compound; space group; system; method; mean radial displacement of the defect's first coordination shell (positive outward) [Å]; maximum atomic displacement in the host lattice [Å]
ZrAgCu4; F-43m; neutral Zr-on-Cu antisite (Zr_Cu), 24-atom cell; DFT-PBEsol; 0.072; 0.121
ε-Ti2N; P42/mnm; neutral N vacancy, 24-atom cell; DFT-r2SCAN; 0.028; 0.066